Computed values

At the r2SCAN+D3(BJ)-ATM level, Ba₂Zn₂Sb₂O in P6₃/mmc shows a volume of 26.1 Å3/atom.